Compound, System, Theory, Remark, Result
interstitial Ba in fluorinated silica glass (SiOF) containing 7% F, "charge +2, mean over cells", HSE06 on r2SCAN geometries, not checked against measurements; the glass is a bond-switching model, overall barrier to travel 10 Å from the most stable position 1.29 eV
TaCl5 adsorbate on a clean TiSi2(001) substrate (C54 phase), "coverage 0.64 per nm², intact", r2SCAN+rVV10, "not checked against measurements; the thin slab distorts; the surface is metastable, as it has a lower form; at best metastable, as a reacted form is lower in r2SCAN+rVV10", "electronic adsorption energy ΔE_ads, exothermic negative -5.10 eV"
"Cl-covered Si(001)-2×1, strained by +1.5% in its plane", "reaction SiCl2(g) + Cl* → SiCl3* (insertion in a surface bond) at a surface Si atom, 2.44 nm² cell", RPBE//r2SCAN+rVV10, not checked against measurements, "activation energy from the adsorbed state 0.78 eV; ETS − E(separated reactants) 0.94 eV; reverse barrier height Eb,rev 1.33 eV; max(Ej − Ei) over all states i and later states j of the reaction path 0.94 eV"
Ni(CH2CHCH2)2 on the Si-terminated (111) surface of NiSi2, -, optB88-vdW//rev-vdW-DF2, the same calculation in rev-vdW-DF2 missed its lab check, "adsorbate binding energy (negative = attractive) -2.99 eV; formation energy relative to Ni(s), CH4(g) and H2(g) 4.28 eV"
"Hf0.5Zr0.5O2 + 6.25 at.% Ce (cation basis), orthorhombic Pbca, antipolar", "clamped to the polar phase's (001) plane at 0% biaxial strain, in its own lowest orientation, one quasi-random Hf15Zr15Ce2O64 cell", r2SCAN+rVV10, not checked against measurements, minimum pseudocubic lattice parameter 5.046 Å; bpc (apc ≤ bpc ≤ cpc) 5.067 Å; longest pseudocubic lattice parameter 5.270 Å
"SiMe3(OMe) adsorbed on dried amorphous SiO2, with strained, exposed Si and 1.4 free OH per nm²", "coverage 0.69 per nm², intact", r2SCAN+rVV10 in VASP, "this method missed its lab check; one small patch, and a learned potential made the glass; the surface is metastable, as it has a lower form", "electronic adsorption energy ΔE_ads, exothermic negative -1.55 eV"
"GaMe3 adsorbed on Ge(100)-(2×1), with one Cl on each dimer atom", "coverage 0.78 per nm², reacted: split into GaC2H6Cl (with Cl from the surface, unbound) and CH3 (on Ge), 1 Ga-C bond opened", r2SCAN+rVV10, not checked against measurements; other products may be lower, reactive adsorption energy relative to the gas-phase molecule (negative = exothermic) -1.51 eV
an isolated pair of neutral Ga and Cd atoms, "lowest electronic state found, classical scattering by the repulsive part of the potential, Cd striking Ga at rest, by laboratory energy", scalar-relativistic r2SCAN, not checked against measurements, nuclear contribution to the stopping cross section at 261 eV 549 eV Å²; nuclear contribution to the stopping cross section at 784 eV 1060 eV Å²; nuclear contribution to the stopping cross section at 2612 eV 1910 eV Å²; nuclear contribution to the stopping cross section at 7837 eV 3040 eV Å²